Calculated properties

oxygen-vacancy–hydrogen complex near the amorphous SiO$_2$/amorphous InGaZnO$_4$ interface (model no. 2), 1.2 Å deep in a-InGaZnO$_4$, measured from interface 1 by r2SCAN (remark: one site in one model; one charge is only metastable; the glass itself may hold the carrier; the passivant doesn't stay bonded at the defect; the defect moves or rebonds away from this site; an unsure charge correction; its depth differs with its charge; the same calculation in HSE06 missed its lab check) => E$_t$ − E$_v$ (+3/+1), a-InGaZnO$_4$ 2.18 eV
interstitial H near the a-HfO$_2$/a-InGaZnO$_4$ interface, host a-InGaZnO$_4$, depth from interface 1: 1.0 Å, bonded neighbors: 1 O at q = +1, 1 In and 1 Zn at q = -1 by r2SCAN (remark: one site in one model; one charge is only metastable; the same calculation in HSE06 missed its lab check) => E$_t$ − E$_v$ (+1/-1), a-InGaZnO$_4$ 2.61 eV
Cu on Ga's site with added H near the interface of amorphous Al2O3 on amorphous InGaZnO4, 1.9 Å into the amorphous InGaZnO4 from interface 1 by HSE06 (remark: one site in one model; a metastable level; includes a wider rearrangement of the stack; its depth differs with its charge; this method missed its lab check) => E$_t$ − E$_v$ (+3/+2), a-InGaZnO$_4$ 1.04 eV